Computed values

[harmonic transition-state theory on r2SCAN+rVV10//rev-vdW-DF2] the reaction Mo((CH3)3CN)2(N(CH3)2)2* → Mo((CH3)3CN)2(CH3NCH2)(N(CH3)2)* + H* on Mo(321) precovered with 5.4 CH3 per nm², 1.67 nm² cell (remark: the same calculation in rev-vdW-DF2 missed its lab check on clean surfaces' barriers; the layer rearranges into a higher form than its reference, and a lower one may exist; an adsorbed state may be short-lived; the barrier may be far too high, as the path may not begin at the reactant's lowest pose; the search may have missed a lower arrangement of the layer; may be too fast, as any rise to the separated fragments isn't counted): log₁₀ of the forward rate constant kf (s⁻¹) at 200 °C = 2.2, log₁₀ of the forward rate constant kf (s⁻¹) at 300 °C = 4.0, log₁₀ of the forward rate constant kf (s⁻¹) at 400 °C = 5.3
[harmonic transition-state theory on r2SCAN+rVV10//rev-vdW-DF2] the reaction SiClI3* → SiI3* + Cl* on Si-terminated hexagonal MoSi2(10-11) (remark: the same calculation in rev-vdW-DF2 missed its lab check on barriers; the surface itself rearranges): log₁₀ of the forward rate constant kf (s⁻¹) at 200 °C = 2.0, log₁₀ of the forward rate constant kf (s⁻¹) at 300 °C = 3.9, log₁₀ of the forward rate constant kf (s⁻¹) at 400 °C = 5.3, reactive sticking coefficient at 300 °C (log10) = -7.6
[harmonic transition-state theory on optB88-vdW//rev-vdW-DF2] NH3(ad) → NH2(ad) + H(ad) on Cp/Rh(211) (Cp precoverage 1.7 × 10¹⁴ cm⁻²), cell cross-section 1.78 nm^2 (remark: the same calculation in rev-vdW-DF2 missed its lab check on clean surfaces' barriers; the search may have missed a lower arrangement of the layer): log₁₀ of the forward rate constant kf (s⁻¹) at 200 °C = 4.5, log₁₀ of the forward rate constant kf (s⁻¹) at 300 °C = 5.8, log₁₀ of the forward rate constant kf (s⁻¹) at 400 °C = 6.7, lg(k_rev/s⁻¹) at 300 °C, site-normalised, unit coverages = 1.5
[harmonic transition-state theory on rev-vdW-DF2] the reaction N2H4* → 2 NH2* on Ru(10-15) precovered with 1.2 dmpd per nm², 1.69 nm² cell, dmpd: 2,4-dimethylpentadienyl (remark: this method missed its lab check on clean surfaces' barriers): log₁₀ of the forward rate constant kf (s⁻¹) at 200 °C = 10.3, log₁₀ of the forward rate constant kf (s⁻¹) at 300 °C = 10.9, log₁₀ of the forward rate constant kf (s⁻¹) at 400 °C = 11.3, lg(k_rev/s⁻¹) at 300 °C, site-normalised, unit coverages = -11.6